Computed values

SnSi$_{2}$C$_{3}$ (Cm), Ga at the Si position (site 1 of 4), sublattice concentration 1/8 by PBEsol+D3(BJ) => calculated largest spacing between adjacent energy levels near the Fermi level 0.933 eV, calculated HOMO-LUMO energy gap ΔE$_{HL}$ 0.000 eV
quartz (silicon dioxide) (P3$_{2}$21), B at the Si position, 16.7% B substitution by HSE06 => calculated largest spacing between adjacent energy levels near the Fermi level 6.202 eV, calculated HOMO-LUMO energy gap ΔE$_{HL}$ 0.939 eV, net spin magnetisation per cell 1 μ_B, largest on-site spin moment 0.278 μ_B; vs measured: undoped SiO2 (quartz, P3121): band gap = 9.0 eV (approximate)
β-MgCl2 (P-3m1), Se substituting for Cl, under +1% of biaxial strain in the (0001) plane, 1 in 36 by r2SCAN+D3(BJ) => calculated largest spacing between adjacent energy levels near the Fermi level 3.988 eV, calculated HOMO-LUMO energy gap ΔE$_{HL}$ 1.021 eV; vs measured: undoped MgCl2 (R-3m): band gap = 9.2 eV
Zn2SSe (P3m1), neutral O interstitial, 36-atom cell by PBE0 => calculated largest spacing between adjacent energy levels near the Fermi level 3.466 eV, calculated HOMO-LUMO energy gap ΔE$_{HL}$ 3.466 eV
HfSeS (P-3m1), Sn substituting for Hf (next to 6 Se), 1 in 12 by PBE0 => calculated largest spacing between adjacent energy levels near the Fermi level 1.322 eV, calculated HOMO-LUMO energy gap ΔE$_{HL}$ 1.322 eV
HfSnS$_{3}$Se (P3m1) by PBEsol0 => calculated largest spacing between adjacent energy levels near the Fermi level 1.902 eV, calculated HOMO-LUMO energy gap ΔE$_{HL}$ 1.902 eV
Al2TaNbO8 (Cm) by r2SCAN+D3(BJ)-ATM => calculated largest spacing between adjacent energy levels near the Fermi level 4.167 eV, calculated HOMO-LUMO energy gap ΔE$_{HL}$ 4.167 eV
Mg2CdO3 (C2/m), P substituting for O (next to 2 Cd and 4 Mg), 8.33% P by HSE06 (remark: doubtful: a missing or small moment may come from starting with too little spin, or none) => calculated largest spacing between adjacent energy levels near the Fermi level 0.722 eV, calculated HOMO-LUMO energy gap ΔE$_{HL}$ 0.000 eV, net spin magnetisation per cell 0.000 μ_B, largest on-site spin moment 0.000 μ_B
Na3OCl (Pm-3m), Li substituting for Na, 1 in 24 by HSE06@PBE => calculated largest spacing between adjacent energy levels near the Fermi level 3.765 eV, calculated HOMO-LUMO energy gap ΔE$_{HL}$ 3.765 eV
CdI2-type MgBr2 (P-3m1), Se substituting for Br, under -0.5% of biaxial strain in the (0001) plane, 1 in 18 by HSE06 => calculated largest spacing between adjacent energy levels near the Fermi level 3.420 eV, calculated HOMO-LUMO energy gap ΔE$_{HL}$ 1.666 eV, net spin magnetisation per cell 1 μ_B, largest on-site spin moment 0.500 μ_B; vs measured: undoped MgBr2 (P-3m1): band gap = 8.2 eV
ordered GeS$_{0.5}$Se$_{0.25}$Te$_{0.25}$ (Pm), N at the S position (site 2 of 2), 12.5% N substitution by PBE => calculated largest spacing between adjacent energy levels near the Fermi level 0.457 eV, calculated HOMO-LUMO energy gap ΔE$_{HL}$ 0.000 eV
Ga$_{2}$AlAs$_{3}$ (P3m1), Mg at the Ga position (site 3 of 4), sublattice concentration 1/12 by PW91 => calculated largest spacing between adjacent energy levels near the Fermi level 0.370 eV, calculated HOMO-LUMO energy gap ΔE$_{HL}$ 0.000 eV
Sc$_{5}$InN$_{6}$ (P$\bar{3}$m1) by HSE06 => calculated largest spacing between adjacent energy levels near the Fermi level 1.360 eV, calculated HOMO-LUMO energy gap ΔE$_{HL}$ 1.360 eV
ordered Sn$_{0.2}$Si$_{0.8}$C (Cm), P at the C position (site 3 of 5), sublattice concentration 1/15 by r2SCAN+rVV10 => calculated largest spacing between adjacent energy levels near the Fermi level 0.809 eV, calculated HOMO-LUMO energy gap ΔE$_{HL}$ 0.000 eV
Ge$_{7}$Si$_{5}$ (P1), Sb at the Ge position (next to 3 Ge and 1 Si), sublattice concentration 1/21 by r²SCAN => calculated largest spacing between adjacent energy levels near the Fermi level 0.773 eV, calculated HOMO-LUMO energy gap ΔE$_{HL}$ 0.000 eV
LiF$_{2}$H (R$\bar{3}$m), S at the F position, sublattice concentration 1/16 by PBE => calculated largest spacing between adjacent energy levels near the Fermi level 4.774 eV, calculated HOMO-LUMO energy gap ΔE$_{HL}$ 0.000 eV
beta-digallium triselenide (Cc), neutral Se vacancy (site 3 of 3), calculated in a cell of 30 atoms by HSE06 => calculated largest spacing between adjacent energy levels near the Fermi level 2.146 eV, calculated HOMO-LUMO energy gap ΔE$_{HL}$ 2.146 eV; vs measured: undoped Ga2Se3 (β, Cc): band gap = 1.96 eV (300 K, indirect, electroabsorption)
S (sulphur) (P3$_{2}$21) by PBE+D3(BJ) => calculated largest spacing between adjacent energy levels near the Fermi level 2.362 eV, calculated HOMO-LUMO energy gap ΔE$_{HL}$ 2.362 eV; vs measured: S (Fddd): band gap = 2.6 eV (300 K)
In$_{2}$GaAs$_{2}$Sb (P3m1), neutral In vacancy (site 4 of 4), calculated in a cell of 36 atoms by LDA => calculated largest spacing between adjacent energy levels near the Fermi level 0.216 eV, calculated HOMO-LUMO energy gap ΔE$_{HL}$ 0.000 eV
ordered Sc$_{0.25}$In$_{0.25}$Al$_{0.5}$N (Pm), O at the N position (next to 3 Al and 1 In), sublattice concentration 1/16 by PBE => calculated largest spacing between adjacent energy levels near the Fermi level 1.628 eV, calculated HOMO-LUMO energy gap ΔE$_{HL}$ 0.000 eV
ordered CdS$_{0.1}$Se$_{0.9}$ (P1) by PBEsol0 => calculated largest spacing between adjacent energy levels near the Fermi level 2.087 eV, calculated HOMO-LUMO energy gap ΔE$_{HL}$ 2.087 eV
ordered CdMo$_{0.5}$W$_{0.5}$O$_{4}$ (P2), neutral O vacancy (site 4 of 4), calculated in a cell of 24 atoms by HSE06@PBE => calculated largest spacing between adjacent energy levels near the Fermi level 2.222 eV, calculated HOMO-LUMO energy gap ΔE$_{HL}$ 1.960 eV
defect pyrochlore sodium antimonate, neutral Sb vacancy, calculated in a cell of 40 atoms by HSE06@PBE (remark: doubtful) => calculated largest spacing between adjacent energy levels near the Fermi level 1.335 eV; vs measured: undoped NaSbO3 (ilmenite, R-3): band gap = 3.6 eV
ZnGeN$_{2}$ (zinc germanium nitride) (R$\bar{3}$m), neutral Ge vacancy, calculated in a cell of 28 atoms by HSE06 => calculated largest spacing between adjacent energy levels near the Fermi level 1.637 eV, calculated HOMO-LUMO energy gap ΔE$_{HL}$ 0.000 eV, net spin magnetisation per cell 4 μ_B, largest on-site spin moment 0.340 μ_B; vs measured: undoped ZnGeN2 (Pna21): band gap = 3.4 eV (photoluminescence)
LiOH (lithium hydroxide), isolated sheet by HSE06@PBE => calculated largest spacing between adjacent energy levels near the Fermi level 5.599 eV, calculated HOMO-LUMO energy gap ΔE$_{HL}$ 5.599 eV
Mg2GeSiN4 (P21), neutral Ge vacancy, 32-atom cell by PBE+D3(BJ) (remark: doubtful: the moment doesn't fit the electron count, so bands are partly filled on this k-mesh) => calculated largest spacing between adjacent energy levels near the Fermi level 2.624 eV, calculated HOMO-LUMO energy gap ΔE$_{HL}$ 0.000 eV
SiC (silicon carbide) (I$\bar{4}$m2), (001) biaxial strain, ε$_{∥}$ = -1.2% by HSE06 => calculated largest spacing between adjacent energy levels near the Fermi level 2.144 eV, calculated HOMO-LUMO energy gap ΔE$_{HL}$ 2.144 eV; vs measured: unstrained SiC (4H, P63mc): band gap = 3.26 eV (below 5 K)
BaPbSn$_{2}$O$_{6}$ (Amm2) by rSCAN => calculated largest spacing between adjacent energy levels near the Fermi level 1.727 eV, calculated HOMO-LUMO energy gap ΔE$_{HL}$ 1.727 eV
ordered Cs$_{0.5}$Na$_{0.5}$HO (Pm), neutral Na self-interstitial, calculated in a cell of 48 atoms by PBE => calculated largest spacing between adjacent energy levels near the Fermi level 2.286 eV, calculated HOMO-LUMO energy gap ΔE$_{HL}$ 0.000 eV
β-silicon nitride, S at the N position (site 2 of 2), sublattice concentration 1/24 by PBEsol => calculated largest spacing between adjacent energy levels near the Fermi level 3.361 eV, calculated HOMO-LUMO energy gap ΔE$_{HL}$ 0.000 eV; vs measured: undoped Si3N4 (amorphous): band gap = 5.0 eV (stoichiometric)
orthorhombic lanthanum dititanate (Cmc2$_{1}$), neutral O self-interstitial, calculated in a cell of 44 atoms by HSE03 => calculated largest spacing between adjacent energy levels near the Fermi level 4.266 eV, calculated HOMO-LUMO energy gap ΔE$_{HL}$ 4.266 eV; vs measured: undoped La2Ti2O7 (monoclinic perovskite, P21): band gap = 3.8 eV
ordered Sn$_{0.5}$Ge$_{0.5}$O$_{2}$ (Cmmm) by HSE06 => calculated largest spacing between adjacent energy levels near the Fermi level 2.798 eV, calculated HOMO-LUMO energy gap ΔE$_{HL}$ 2.798 eV